Computed values

Task: estimate the hybrid DFT (HSE06) result for D022 NbAl3 (I4/mmm) (-1.6% biaxial strain in the (110) plane).
Answer: lowest optical phonon at the zone centre (negative if imaginary) 186.3 cm⁻¹

Task: estimate the DFT (r2SCAN) result for CaCu4P2 (R-3m).
Answer: lowest optical phonon at the zone centre (negative if imaginary) 78.90 cm⁻¹

Task: estimate the hybrid DFT (HSE06) result for IrIn2 (P-62m).
Answer: density of states within about 0.2 eV of the Fermi level 0.267 states/eV per atom

Task: estimate the DFT (r2SCAN) result for RbAgHfF6 (P312) (remark: without LO-TO splitting).
Answer: highest zone-center phonon frequency 577 cm-1

Task: estimate the DFT (r2SCAN) result for SrIrGe2 (R-3m) (+0.75% biaxial strain in the (0001) plane).
Answer: volume 21.4 Å³/atom

Q: What does PET-OMat-S (machine-learned potential) give for Cd2HgMgS4 (R3m)?
A: The lowest optical phonon at the zone centre (negative if imaginary) is 27.11 cm⁻¹.

Q: What does DFT (r2SCAN) give for Be3ZnS2Se2 (R3m)?
A: The static dielectric constant is 8.0.

Q: What does PET-OMAD-S+D3(BJ) (machine-learned potential) give for Mg2Zn3S5 (Imm2)?
A: The volume is 19.9 Å³/atom.

Task: estimate the hybrid DFT (HSE06) result for Al3Ga2PAs4 (Imm2).
Answer: theoretical smallest direct gap 2.085 eV and hole mass (harmonic mean over directions) 0.229 m_e

Task: estimate the DFT-LDA result for Ta3VPt4 (I4/mmm) (remark: doubtful: it includes the strain energy of another functional's geometry).
Answer: energy of mixing from VPt and TaPt in the P4/mmm structure 9.662 meV/atom

Q: What does DFT (r2SCAN) give for Sr4ZnCdBi4 (Cm) ((001) biaxial strain, ε = +2.4%)?
A: The longest distance from Cd to its first shell of neighbours is 3.138 Å and the strain normal to the (001) plane is -3.164 %.

Q: What does DFT (r2SCAN) give for Mg2Cu3Si (R-3m) (remark: without LO-TO splitting)?
A: The highest zone-center phonon frequency is 382 cm-1.